Simulation summary

InGaTe₂ (space group R3m); PBE+D3(BJ); lattice constant a: 4.198 Å; lattice constant c: 25.54 Å; density: 5.622 g/cm³; mean distance to the nearest neighbour: 2.697 Å
GaAlSb₂ (space group R3m), -1.5% uniaxial strain along [11-20]; PBEsol; lattice constant a: 4.343 Å; lattice constant c: 21.33 Å; density: 4.914 g/cm³; mean distance to the nearest neighbour: 2.647 Å; shortest distance from Al to its first shell of neighbours: 2.651 Å; longest distance from Al to its first shell of neighbours: 2.671 Å
GaVC₂ (space group P3m1), +1% biaxial strain in the (0001) plane; PBE; lattice constant a: 3.339 Å; lattice constant c: 15.77 Å; density: 4.732 g/cm³; mean distance to the nearest neighbour: 1.942 Å; shortest distance from V to its first shell of neighbours: 1.795 Å; longest distance from V to its first shell of neighbours: 2.024 Å
TiMo (space group Cmmm); LDA; lattice constant a: 3.104 Å; lattice constant b: 4.602 Å; lattice constant c: 4.203 Å; density: 7.956 g/cm³; mean distance to the nearest neighbour: 2.612 Å; shortest distance from Ti to its first shell of neighbours: 2.612 Å
MgCd₂S₃ (space group P6₃mc), at 1.5 GPa; r2SCAN; lattice constant a: 4.084 Å; lattice constant c: 19.88 Å; density: 3.993 g/cm³; mean distance to the nearest neighbour: 2.477 Å; shortest distance from S to its first shell of neighbours: 2.429 Å; longest distance from S to its first shell of neighbours: 2.532 Å
SnGe₆Pb (space group Pm), +2% biaxial strain in the (100) plane; PBE; lattice constant a: 7.359 Å; lattice constant b: 4.353 Å; lattice constant c: 7.601 Å; density: 5.527 g/cm³; mean distance to the nearest neighbour: 2.577 Å; shortest distance from Pb to its first shell of neighbours: 2.716 Å
L12 TiZn3 (space group Pm-3m); PBE; lattice constant a: 3.922 Å; density: 6.719 g/cm³; mean distance to the nearest neighbour: 2.773 Å [experiment: a = 3.958 Å (L1_2 (AuCu3 type))]
NiCdO4 (space group Amm2), at 10 GPa; PBE+D3(BJ); lattice constant a: 3.659 Å; lattice constant b: 2.973 Å; lattice constant c: 11.17 Å; density: 6.428 g/cm³; mean distance to the nearest neighbour: 1.931 Å; shortest distance from O to its first shell of neighbours: 1.880 Å
YInN₂ (space group P4/mmm), -1% uniaxial strain along [110]; PBE; lattice constant a: 3.392 Å; lattice constant c: 4.827 Å; density: 6.930 g/cm³; mean distance to the nearest neighbour: 2.383 Å; shortest distance from Y to its first shell of neighbours: 2.383 Å; longest distance from Y to its first shell of neighbours: 2.414 Å
TiF₂Cl₂ (space group Cmmm), +1% biaxial strain in the (010) plane; r2SCAN+D3(BJ); lattice constant a: 3.924 Å; lattice constant b: 14.86 Å; lattice constant c: 3.920 Å; density: 2.277 g/cm³; mean distance to the nearest neighbour: 2.066 Å; shortest distance from Ti to its first shell of neighbours: 1.960 Å
SiO₂ (space group C2); PBEsol; lattice constant a: 7.656 Å; lattice constant b: 12.04 Å; lattice constant c: 4.951 Å; density: 1.914 g/cm³; mean distance to the nearest neighbour: 1.631 Å; β of the conventional cell: 113.9 ° [experiment: SiO2 (amorphous, fused quartz glass): density = 2.2 g/cm³ (293 K)]
In₄AlP₃As₂ (space group R3m); PBE; lattice constant a: 4.213 Å; lattice constant c: 51.59 Å; density: 4.579 g/cm³; mean distance to the nearest neighbour: 2.539 Å; shortest distance from P to its first shell of neighbours: 2.376 Å; longest distance from P to its first shell of neighbours: 2.582 Å